First-principles data

r²SCAN+rVV10 with independent particles and HSE06's gap run on orthorhombic Na₃Cu₃SeS₂ (space group No. 59) finished: spread in the absorption edge across light polarizations = 0.65 eV, ε_∞ (IPA) = 6.10, maximum theoretical power conversion efficiency (PCE) of a solar absorber layer 500 nm thick = 29.7 %, abs. coeff. (589 nm) = 3.71 per μm
r2SCAN run on Ni2ThSe4 (space group I41/a) finished: mass density = 7.34 g/cm^3, ΔE vs. competing phases = 110 meV atom⁻¹, cohesive energy (E_coh) = 4.59 eV atom⁻¹
r2SCAN run on orthorhombic Pd₅Au₂O₈ (space group No. 71) finished: cell volume per atom = 13 Å^3/atom
DD-RSH-CAM with spin-orbit coupling run on Li2SrPbV2O8 (space group P-4) finished: computed band gap = 5.6 eV